Simulation summary

Compound & Space group & Case & Functional & 4ph share of the scattering rate of heat-carrying phonons (r2SCAN+U, 300 K) [%] & Thermal-conductivity-weighted median phonon mean free path Λ$_{50}$ at 300 K (Boltzmann transport, r2SCAN with Hubbard U) [nm] \\
\hline
ZnFeO2 & P42/mmc & temperature: 300 & r2SCAN+U & 11 & 37.5 \\
Ca3YbVO5 & Cm & temperature: 300 & r2SCAN+U & 6 & 196.3 \\